First-principles data

A15 V3Sn [Pm-3n]
functional: r2SCAN+SOC
N(E) within ~0.2 eV of EF: 1.425 states/eV per atom

La2GaAl2Pb [P-6m2]
functional: HSE06
N(E) within ~0.2 eV of EF: 0.341 states/eV per atom

Ti3MoCo2Si3 [Amm2, orthorhombic], +1% biaxial strain parallel to (001)
functional: r2SCAN
N(E) within ~0.2 eV of EF: 0.561 states/eV per atom
strain energy: 2.959 meV atom⁻¹
mean in-plane normal stress in the tension-positive convention: 3.418 GPa

Sc3TiSn2N2 [P3m1, trigonal], -0.8% biaxial strain parallel to (0001)
functional: PBEsol
N(E) within ~0.2 eV of EF: 0.377 states/eV per atom
strain energy: 1.851 meV atom⁻¹
mean in-plane normal stress in the tension-positive convention: -2.381 GPa

W2TiTa2C5 [R3m, rhombohedral], in the Cr2TiTa2C5 lattice
functional: rMS-RPBEl
remark: doubtful
N(E) within ~0.2 eV of EF: 0.355 states/eV per atom

Fe3Ni [Cmmm, orthorhombic]
functional: r2SCAN
N(E) within ~0.2 eV of EF: 0.743 states/eV per atom
average Fermi velocity: 3.935 10⁵ m/s
spin polarization P close to the Fermi level: -64.15 %
largest local spin magnetic moment μ_spin: 2.864 μ_B
M_orb for the most magnetic atomic species: 0.049 μ_B

Nb4Ta3Mo2 [P-3m1]
functional: HSE06
remark: doubtful
N(E) within ~0.2 eV of EF: 0.877 states/eV per atom

Ag7Pb3 [C2/m, monoclinic], 10 GPa
functional: rev-vdW-DF2
N(E) within ~0.2 eV of EF: 0.289 states/eV per atom

NbMoRuNi [F-43m, cubic]
functional: LDA
N(E) within ~0.2 eV of EF: 1.375 states/eV per atom
average Fermi velocity: 2.195 10⁵ m/s

CsCl-type ErZn
functional: r2SCAN
N(E) within ~0.2 eV of EF: 1.471 states/eV per atom
average Fermi velocity: 2.092 10⁵ m/s
spin polarization P close to the Fermi level: -51.66 %
largest local spin magnetic moment μ_spin: 2.776 μ_B

SbOI3 [C2/m, monoclinic]
functional: rev-vdW-DF2
N(E) within ~0.2 eV of EF: 0.526 states/eV per atom

ScNbMnFe [P42/mmc], +3% biaxial strain in the (001) plane
functional: PBEsol
N(E) within ~0.2 eV of EF: 0.930 states/eV per atom
spin polarization P close to the Fermi level: -51.88 %
largest local spin magnetic moment μ_spin: 0.539 μ_B
strain energy: 25.88 meV atom⁻¹
mean in-plane normal stress in the tension-positive convention: 9.363 GPa